[DFT (r2SCAN)] Ti4Co7Ge6 (#229), substitutional W impurity at the Ti site (W_{Ti}), sublattice concentration 1/8 (remark: doubtful: the cells may be in different spin or electronic states, so their differences needn't come from the stated change): a-axis lattice constant = 7.640 Å, average distance from the dopant site to its 12 nearest neighbors = 2.712 Å, change in average atomic volume = 1.942 %
[hybrid DFT (HSE06)] lithium tantalate (#2), substitutional S impurity at the O site (S_{O}) (site 2 of 3), sublattice concentration 1/18: a-axis lattice constant = 5.092 Å, unit-cell edge length b = 5.194 Å, c-axis length = 5.443 Å, average distance from the dopant site to its 3 nearest neighbors = 2.408 Å, change in average atomic volume = 3.284 %
[HSE03] MgInSnBi, (110)-cut slab, film thickness ~7 Å, plane indexed on the ordered lattice, Cd replacing the outermost In atoms (remark: doubtful: this k-mesh is coarse for a metal): E_vac − EF = 4.17 eV
[DFT (LDA)] Au3In (#221), neutral vacancy on the In sublattice (V_{In}), 32-site supercell (remark: doubtful): DOS near EF (about ±0.4 eV) = 0.317 states/eV per atom
[DFT (r2SCAN)] (101)-oriented IrPtSn4 surface (#123), 14.8 Å thick film: mean distance to the closest neighbouring atom = 2.747 Å, extent of the slab's atomic coordinates along the surface normal = 12.99 Å, minimum nearest-neighbour distance = 2.681 Å
[DFT (r2SCAN)] (100)-oriented Ta4Nb5 surface (#139), 4.9 Å thick film: E_vac − EF = 3.67 eV
[hybrid DFT (HSE06)] (100)-oriented La3Ir surface (#62), 7.3 Å thick film (remark: doubtful: it includes the strain energy of another functional's geometry): surface energy γ = 0.90 J m⁻²
[DFT (r2SCAN)] ordered In0.75Ga0.25As0.75Sb0.25 (#160), substitutional Fe impurity at the Ga site (Fe_{Ga}), sublattice concentration 1/4: a-axis lattice constant = 4.323 Å, c-axis length = 42.37 Å, average distance from the dopant site to its 4 nearest neighbors = 2.568 Å, change in average atomic volume = -0.052 %
[DFT (LDA)] (010)-oriented AgCu5 surface (#65), 10.9 Å thick film (remark: doubtful): DOS near EF (about ±0.2 eV) = 0.268 states/eV per atom
[HISS] BaLa5S8 (#82): DOS near EF (about ±0.4 eV) = 0.487 states/eV per atom
[DFT (LDA)] (110)-oriented MgHfNiZn surface (#216), 6.7 Å thick film (remark: doubtful: it includes the strain energy of another functional's geometry): surface energy γ = 1.74 J m⁻²
[GW (G₀W₀@r²SCAN)] (11-20)-oriented LiSrP surface (#194), 8.7 Å thick film: calculated E_gap = 2.06 eV
[hybrid DFT (HSE06)] MgNi4P2 (R-3m), (10-11) surface, 9.7 Å film (remark: doubtful: it includes the strain energy of another functional's geometry): surface energy γ = 1.39 J m⁻²
[rev-vdW-DF2] SrHN (#107): effective mass of electrons = 0.30 m_e
[DFT-PBEsol] (101)-oriented indium bismuthide surface (#129), 3.5 Å thick film: calculated E_gap = 0.00 eV
[r²SCAN+rVV10] Sr3Ni (#182): volume per atom = 40.4 A^3/atom
[AM05] Ti6Nb3FeCo2 (#65): magnetization M = 0.06 Bohr magnetons per atom
[DFT-PBEsol] SbAlTe3 (#11): ΔHf = -0.14 eV/atom
[r²SCAN+D3(BJ)] gallium(III) selenide (#12): average interlayer spacing = 6.683 Å
[r²SCAN+D3(BJ)+SOC] (100)-oriented Ta4Pt surface (#87), 7.1 Å thick film: surface energy γ = 3.10 J m⁻²
[DFT (r2SCAN)] nickel dicyanamide (#136), substitutional Ga impurity at the C site (Ga_{C}), sublattice concentration 1/16: a-axis lattice constant = 6.641 Å, c-axis length = 7.377 Å, average distance from the dopant site to its 2 nearest neighbors = 1.785 Å, change in average atomic volume = 0.618 %
[hybrid DFT (HSE06)] HfZr5N6 (P-6m2), Pb substituting for Zr (site 1 of 3), 1 in 20: DOS near EF (about ±0.4 eV) = 0.210 states/eV per atom
[DFT (LDA)] ordered Cs0.4Li0.6Br (#12), substitutional S impurity at the Br site (S_{Br}) (4-fold site), sublattice concentration 1/15: total magnetization of the cell = 1 Bohr magnetons, highest spin magnetic moment among all atomic sites = 0.414 Bohr magnetons
[SG4] TiTaRu6 (#123), neutral antisite Ta on the Ru sublattice (Ta_{Ru}) (next to 8 Ru and 4 Ti), 32-site supercell: DOS near EF (about ±0.4 eV) = 1.084 states/eV per atom
[DFT (LDA)] In3S4 (#227): ΔHf = -0.65 eV/atom
[DFT-PBEsol] (110)-oriented B1 indium arsenide surface, 4.0 Å thick film: DOS near EF (about ±0.2 eV) = 0.386 states/eV per atom
[DFT-PBEsol] Cd4Zn2S3Te3 (#1), neutral vacancy on the S sublattice (V_{S}) (next to 3 Cd and 1 Zn), 24-site supercell: calculated maximum gap around the Fermi energy = 0.629 eV, calculated E_LUMO − E_HOMO = 0.629 eV
[DFT-PBEsol] PdAu3In3Sn3 (P3m1), (11-20) surface, 4.4 Å film: E_vac − EF = 4.27 eV
[vdW-DF3-opt1] Ti3Ni3GeSi2, (10-10)-cut slab, film thickness ~10 Å, plane indexed on the ordered lattice, Pb replacing the outermost Si atoms: E_vac − EF = 4.02 eV
[hybrid DFT (HSE06)] (10-10)-oriented Sc3RuPt2 surface (#164), 3.9 Å thick film: DOS near EF (about ±0.2 eV) = 0.410 states/eV per atom
[PET-OMat-S (machine-learned potential)] B2 ruthenium aluminide, substitutional Cd impurity at the Ru site (Cd_{Ru}), sublattice concentration 1/16: substitution energy E_sub = 0.94 eV
[PET-OMAD-S (machine-learned potential)] (100)-oriented ScRhCu2 surface (#139), 3.7 Å thick film: surface energy γ = 1.71 J m⁻²